crystal & symmetry & case & functional & remark & result & measured \\
\hline
S3 Se3 V1 W2 & - & two-dimensional crystal & PBE & - & average nearest-neighbor distance 2.433 Å; distance between the outermost atomic planes 3.448 Å; length of lattice vector a 3.253 Å; cell parameter along the b axis 16.95 Å; ⟨d_NN⟩ (V site, 6-fold coordination) 2.439 Å & - \\
Ir3 Pd1 & Pm-3m & in the Ni3Pd lattice & PBEsol & - & average nearest-neighbor distance 2.536 Å; ⟨d_NN⟩ (Ir site, 12-fold coordination) 2.536 Å & - \\
I1 K1 Pt1 S6 & P312 & under biaxial strain of +1.5% in the (10-10) plane, other dimensions fixed & PBEsol & - & average nearest-neighbor distance 2.466 Å; min. Pt–1NN distance 2.349 Å; distance from Pt to its farthest first-shell neighbor 2.353 Å & - \\
Cl1 O1 Y1 & - & two-dimensional crystal & PBEsol & - & average nearest-neighbor distance 2.473 Å; distance between the outermost atomic planes 5.241 Å; length of lattice vector a 3.740 Å; ⟨d_NN⟩ (Y site, 4-fold coordination) 2.197 Å & - \\
Co1 Ir1 & R-3m & under biaxial strain of -2.4% in the (0001) plane, other dimensions fixed & PBEsol & - & average nearest-neighbor distance 2.547 Å; min. Ir–1NN distance 2.547 Å; distance from Ir to its farthest first-shell neighbor 2.572 Å & - \\
cubic Rb2MnF6 & - & under biaxial strain of +1.6% in the (111) plane, other dimensions fixed & PBEsol & - & average nearest-neighbor distance 2.089 Å; min. Mn–1NN distance 1.822 Å; distance from Mn to its farthest first-shell neighbor 1.822 Å & - \\
B2 NiMn & Pm-3m & on the lattice of NiZn & PBE & - & average nearest-neighbor distance 2.504 Å; ⟨d_NN⟩ (Mn site, 8-fold coordination) 2.504 Å & - \\
RbAlO2 & Fd-3m & +3% biaxial strain in the (110) plane, other dimensions held & PBE & - & average nearest-neighbor distance 2.188 Å; min. Al–1NN distance 1.780 Å; distance from Al to its farthest first-shell neighbor 1.804 Å & - \\
Nb1 Te2 & - & two-dimensional crystal & PBE & - & average nearest-neighbor distance 2.811 Å; distance between the outermost atomic planes 3.680 Å; length of lattice vector a 3.682 Å; ⟨d_NN⟩ (Nb site, 6-fold coordination) 2.811 Å & - \\
AlB2-type YSi2 & - & - & PBEsol & doubtful & average nearest-neighbor distance 2.584 Å; ⟨d_NN⟩ (Si site, 3-fold coordination) 2.352 Å & - \\
Au1 Fe6 Pt1 & P4/mmm & uniaxially strained by +1.5% along [110], zero transverse strain & PBEsol & - & average nearest-neighbor distance 2.605 Å; min. Au–1NN distance 2.615 Å; distance from Au to its farthest first-shell neighbor 2.654 Å & - \\
monoclinic CoSb2 & P2_1/c & under biaxial strain of +3% in the (001) plane, other dimensions fixed & PBEsol & - & average nearest-neighbor distance 2.536 Å; min. Co–1NN distance 2.508 Å; distance from Co to its farthest first-shell neighbor 2.630 Å & - \\
Co1 Mn1 Ni6 & P4/mmm & +3% [100]/[001] shear strain & PBE & - & average nearest-neighbor distance 2.461 Å; min. Ni–1NN distance 2.447 Å; distance from Ni to its farthest first-shell neighbor 2.586 Å & - \\
Bi1 H5 Li2 & I4/m & - & LDA & - & average nearest-neighbor distance 1.865 Å; ⟨d_NN⟩ (H site, 2-fold coordination) 1.863 Å & - \\
O6 Si2 Ti1 & C2 & under biaxial strain of +1% in the (100) plane, other dimensions fixed & PBEsol & - & average nearest-neighbor distance 1.647 Å; min. Ti–1NN distance 1.802 Å; distance from Ti to its farthest first-shell neighbor 1.807 Å & - \\
kappa-Al2O3 & - & under biaxial strain of +2% in the (001) plane, other dimensions fixed & r2SCAN & - & average nearest-neighbor distance 1.816 Å; min. O–1NN distance 1.761 Å; distance from O to its farthest first-shell neighbor 2.260 Å & - \\
Al2 Fe1 La3 O9 & P-3m1 & +3.6% [1-100]/[11-20] shear strain & PBE & - & average nearest-neighbor distance 2.048 Å; min. Fe–1NN distance 1.980 Å; distance from Fe to its farthest first-shell neighbor 2.013 Å & - \\
ordered SrHf0.5Zr0.5O3 & I4/m & under biaxial strain of -3% in the (110) plane, other dimensions fixed & PBE & - & average nearest-neighbor distance 2.148 Å; min. Zr–1NN distance 2.034 Å; distance from Zr to its farthest first-shell neighbor 2.109 Å & - \\
hexagonal close-packed Zn & - & - & PBE+D3(BJ) & doubtful & average nearest-neighbor distance 2.629 Å; length of lattice vector c 4.761 Å & a = 2.66, c = 4.93 Å \\
P1 Rh2 & Fm-3m & in the Rh2As lattice & r2SCAN & - & average nearest-neighbor distance 2.466 Å; ⟨d_NN⟩ (P site, 8-fold coordination) 2.466 Å & - \\
ordered Sc1.5Al0.5BN3 & Amm2 & in the Ga3AlB2N6 lattice & rev-vdW-DF2 & - & average nearest-neighbor distance 1.623 Å; ⟨d_NN⟩ (Sc site, 3-fold coordination) 1.877 Å & - \\
ordered SnSe0.5Te1.5 & Imm2 & in the Mo2SeTe3 lattice & rev-vdW-DF2 & - & average nearest-neighbor distance 2.863 Å; ⟨d_NN⟩ (Sn site, 6-fold coordination) 3.026 Å & - \\
Fe1 Mn1 Pt1 & Fmm2 & in the MnFeNi lattice & PBE & - & average nearest-neighbor distance 2.390 Å; ⟨d_NN⟩ (Pt site, 12-fold coordination) 2.554 Å & - \\
Co2 Ge2 Ir1 Ni1 & P-4m2 & in the IrPd2NiGe2 lattice & PBE & - & average nearest-neighbor distance 2.541 Å; ⟨d_NN⟩ (Co site, 13-fold coordination) 2.935 Å & - \\
Al2 Ge1 O7 Si1 & Cm & under biaxial strain of -2.25% in the (001) plane, other dimensions fixed & PBEsol & - & average nearest-neighbor distance 1.694 Å; min. Si–1NN distance 1.584 Å; distance from Si to its farthest first-shell neighbor 1.678 Å & - \\
Ca2 N2 Zn1 & I4/mmm & uniaxially strained by +2.4% along [110], zero transverse strain & PBE & - & average nearest-neighbor distance 2.061 Å; min. Ca–1NN distance 2.390 Å; distance from Ca to its farthest first-shell neighbor 2.612 Å & - \\
ordered MgSe0.75Te0.25 & Cm & under biaxial strain of +3% in the (001) plane, other dimensions fixed & PBEsol & - & average nearest-neighbor distance 2.644 Å; min. Mg–1NN distance 2.611 Å; distance from Mg to its farthest first-shell neighbor 2.808 Å & - \\
Cl2 In1 S2 Y1 & - & two-dimensional crystal & PBE & - & average nearest-neighbor distance 2.526 Å; distance between the outermost atomic planes 3.298 Å; length of lattice vector a 7.456 Å; cell parameter along the b axis 7.610 Å; ⟨d_NN⟩ (S site, 3-fold coordination) 2.613 Å & - \\
Ba1 C1 Cl1 N1 Te1 & P2_1/m & under biaxial strain of +2.4% in the (100) plane, other dimensions fixed & PBE & - & average nearest-neighbor distance 2.100 Å; min. C–1NN distance 1.184 Å; distance from C to its farthest first-shell neighbor 1.184 Å & - \\
ordered Ba0.5Sr0.5Hf0.5Ti0.5O3 & P4/nmm & under biaxial strain of -2.25% in the (001) plane, other dimensions fixed & PBEsol & - & average nearest-neighbor distance 2.123 Å; min. Ba–1NN distance 2.784 Å; distance from Ba to its farthest first-shell neighbor 2.859 Å & - \\
Mo1 Re1 Se8 Sn2 & P3m1 & in the MoReSn2S8 lattice & rev-vdW-DF2 & - & average nearest-neighbor distance 2.618 Å; ⟨d_NN⟩ (Se site, 3-fold coordination) 2.623 Å & - \\
Ni1 Pd1 Si4 & R-3m & in the CoNiSi4 lattice & PBEsol & - & average nearest-neighbor distance 2.258 Å; ⟨d_NN⟩ (Pd site, 8-fold coordination) 2.357 Å & - \\